At the DFT-r2SCAN level, Nb$_2$V$_2$Pt (space group #13) (m/n superlattice, m = 2, n = 2) shows an average bond length from V to its 14 closest atoms of 2.852 angstrom and an average bond length from Nb to its 14 closest atoms of 2.949 angstrom.